Calculated properties

HfNiSi2 (Pmn21), +1.5% biaxial strain in the (001) plane, other dimensions held / GGA-PBE / electronic DOS in a window of about ±0.2 eV centered on the Fermi energy: 0.299 states/eV per atom
MoSi (P213, No. 198) / GGA-PBEsol / electronic DOS in a window of about ±0.2 eV centered on the Fermi energy: 0.667 states/eV per atom
InGaSeTe (P4mm, No. 99) / WC (remark: doubtful: the k-mesh, or the interpolation on it, may be too coarse) / electronic DOS in a window of about ±0.2 eV centered on the Fermi energy: 0.438 states/eV per atom
Ga-II (I-43d, No. 220) / revPBE+D3(BJ) / electronic DOS in a window of about ±0.2 eV centered on the Fermi energy: 0.398 states/eV per atom
Mn2SeTe (P-6m2), +2.4% biaxial strain in the (0001) plane / GGA-PBEsol / electronic DOS in a window of about ±0.2 eV centered on the Fermi energy: 0.077 states/eV per atom / largest atomic spin magnetic moment: 4.020 μB
MnFeO3 (R3c, No. 161) / PBE+U (remark: doubtful) / electronic DOS in a window of about ±0.2 eV centered on the Fermi energy: 0.367 states/eV per atom / DOS spin polarization near E_F: -25.74 %
Co3PtGeSi3 (R3, No. 146), under biaxial strain of -0.75% in the (11-20) plane / GGA-PBE / electronic DOS in a window of about ±0.2 eV centered on the Fermi energy: 0.455 states/eV per atom / ΔE vs. the undeformed cell: 1.323 meV atom⁻¹ / ⟨σ_∥⟩ (tension positive): -2.279 GPa
HfVCSi (R3m, No. 160) / GGA-PBEsol / electronic DOS in a window of about ±0.2 eV centered on the Fermi energy: 0.698 states/eV per atom / Fermi-surface average of v_F: 2.847 10⁵ m/s / DOS spin polarization near E_F: 0.20 % / largest atomic spin magnetic moment: 0.260 μB